Calculations on CrMo2Pd6Zn3 (space group Cmmm) with SevenNet-l3i5 (machine-learned potential) (remark: not the ground state; doubtful: it relaxed to a cell whose proportions differ from the given one's by over 8%) yield a Hill shear modulus of 45.01 GPa, a Hill-averaged Young's modulus of 123.1 GPa, a polycrystalline Poisson's ratio ν (Hill average) of 0.368, a longitudinal sound velocity v$_l$ (polycrystalline) of 4.640 km s⁻¹, an aggregate shear-wave velocity V$_S$ of 2.120 km s⁻¹ and a θ$_D$^el of 289.1 K.